Calculated properties

Formula, Space group, Case, Method, Remark, Result, measured
InAlSb2, "P3m1, no. 156", "(11-20) surface plane, d_slab = 8.9 Å", PBE0@PBE, -, calculated minimum direct band gap 2.497 eV, -
SnSiO4, "Pmn21, no. 31", "(100) surface plane, d_slab = 4.5 Å", PBE, doubtful: the cell's symmetry or starting geometry may have kept it from a lower structure, E_vac − E_CBM 6.87 eV, -
CuIn2PS2, I-4m2, "(100) surface, 4.0 Å film", PET-MAD-S 1.6 (machine-learned potential), -, E_surf 0.48 J/m², -
Cu2InGaO4, "P-3m1, no. 164", "neutral Ga vacancy, 32-atom cell, chemical potentials of the pure elements", PBEsol, -, defect formation energy 6.46 eV, -
Pd3CuSn4, P-3m1, "(10-10) surface, 10.7 Å film", PBEsol, -, calculated energy band gap 0.00 eV, -
TiIrO4, "Cmmm, no. 65", -, r2SCAN, -, N(E) within ~0.2 eV of E_F 0.371 states/eV per atom, -
NbWSe2Te2, "P3m1, no. 156", "neutral Se-on-Te antisite defect (next to 3 W), 24-atom cell, chemical potentials of the pure elements", SevenNet-l3i5 (machine-learned potential), doubtful: it includes the strain energy of another functional's geometry, defect formation energy -0.62 eV, -
Ti2GeO6, "C222, no. 21", -, rigid-ion Morse (force field), -, incompressibility 98 GPa, -
bcc indium metal, -, "(001) surface plane, d_slab = 17.1 Å", PBE, -, N(E) within ~0.2 eV of E_F 0.491 states/eV per atom, -
Ga3AlN4, "P-43m, no. 215", "neutral Ga-on-Al antisite defect, 32-atom cell, chemical potentials of the pure elements", PET-OMat-S (machine-learned potential), -, defect formation energy 1.85 eV, -
gamma-InSe, R3m, "Pb substituting for In (site 2 of 2), 1 in 14", LDA, -, calculated ε(lowest unoccupied) − ε(highest occupied) 0.000 eV, -
ZnGeN2, R3m, "(11-20) surface, 4.8 Å film", PET-OMat-S+D3(BJ) (machine-learned potential), -, E_surf 1.63 J/m², -
Ge2BiSb3Te2Se6, "Cm, no. 8", -, HSE06, "doubtful: the step to a band edge, which was taken from another method's bands, may not hold here", calculated energy band gap 0.35 eV, -
lithium iodate (LiIO3), "P3, no. 143", "W at the I position, 1 in every 6 substituted", r2SCAN, -, unit-cell parameter a 5.430 Å; unit cell dimension c 5.065 Å; mean dopant-site bond length (CN = 3) 1.799 Å; relative variation of the volume per atom -1.739 %, -
aluminum trichloride (AlCl3), "Pm-3m, no. 221", -, vdW-DF-cx, doubtful, hole eff. mass (directional harmonic avg.) 1.061 mₑ, -
HfZrTiN3, Imm2, "(010) surface, 8.9 Å film", PBE, -, N(E) within ~0.2 eV of E_F 0.451 states/eV per atom, -
RbF, Fm-3m, "(001) surface, 13.7 Å film", HSE06@PBE, -, calculated minimum direct band gap 6.947 eV, "bulk RbF (NaCl structure, Fm-3m): band gap = 10.3 eV"
GaInS3, R-3, -, PET-MAD-S 1.6 (machine-learned potential), -, stiffness matrix element C44 19.49 GPa; highest Γ-point phonon frequency of the simulation cell 363.9 cm-1; Poisson's ratio ν_H in the Hill approximation 0.359; polycrystalline P-wave velocity 5.192 km/s; polycrystalline shear wave velocity 2.436 km/s; Debye temperature Θ_D from the average sound velocity 300.0 K, -
potassium hexafluoroplatinate (K2PtF6), "P-3, no. 147", "neutral K vacancy, cell size N_atoms = 27", PBE, -, net spin magnetic moment per cell 1 μ_B; highest spin magnetic moment among all atomic sites 0.173 μ_B, -
HfTiN2, "P4/mmm, no. 123", -, PBE, doubtful: it includes the strain energy of another functional's geometry, formation energy -1.83 eV atom⁻¹, -
Li8PbO6, R-3, -, vdW-DF-cx, doubtful, calculated maximum bandgap in the neighbourhood of the Fermi energy 2.860 eV, -
copper aluminium ditelluride (CuAlTe2), "I-42d, no. 122", "(110) surface plane, d_slab = 6.5 Å", PBE, -, E_surf 0.28 J/m², -
CoNiGe2, "Pmn21, no. 31", "(010) surface plane, d_slab = 21.3 Å", LDA, doubtful: it includes the strain energy of another functional's geometry, E_surf 2.65 J/m², -
Mg2ZnO3, "P-3m1, no. 164", -, HSE06, -, calculated maximum bandgap in the neighbourhood of the Fermi energy 4.063 eV; calculated ε(lowest unoccupied) − ε(highest occupied) 4.063 eV, -